First-principles data

wurtzite mercury(II) sulfide by r2SCAN+rVV10 → G 13 GPa, E-modulus 37 GPa
Y3O2NS [No. 186] by r2SCAN → G 57 GPa, E-modulus 147 GPa